| Compound | Symmetry | Case | Method | Theoretical lowest direct bandgap [eV] |
|---|---|---|---|---|
| KGeI3 | R3m | on the lattice of TlGeI3 | LDA | 1.042 |